Simulation summary

With HSE06, we obtain for a neutral B interstitial in VB3 [R-3m] (32-atom cell) a density of states within about 0.4 eV of the Fermi energy of 0.167 states/eV per atom.

With PBEsol, we obtain for the Pb(Ga) defect in tetragonal AgGaS2 (substitution level 1/16) (remark: doubtful: the moment doesn't fit the electron count, so bands are partly filled on this k-mesh) a total spin moment per cell of 0.745 μ_B and a maximum site-projected spin moment of 0.094 μ_B.

Calculations on tetragonal KRb2MoSe4 [I-42m, #121] with PBEsol yield a maximum site-projected spin moment of 0.614 μ_B.

Calculations on the Ge(Al) defect in L21 NbCo2Al (substitution level 1/8) with r2SCAN yield a density of states within about 0.4 eV of the Fermi energy of 0.199 states/eV per atom, a degree of spin polarisation around EF of 93.62 %, a total spin moment per cell of 17 μ_B and a maximum site-projected spin moment of 1.241 μ_B.